Computed values

Within r2SCAN+rVV10, Sc-substituted polar orthorhombic HfO₂ with Sc on 6.25% of cation sites and 1.56% of the O sites vacant to compensate it ((111) film, -2% biaxial strain, Hf₃₀Sc₂O₆₃ SQS cell, homogeneous polarization switching via the tetragonal phase) (remark: the tetragonal structure is no minimum here, so the path may pass by others) is found to have a transition-state volume per cation of 32.70 Å^3 and a computed band gap (at the transition state) of 4.40 eV.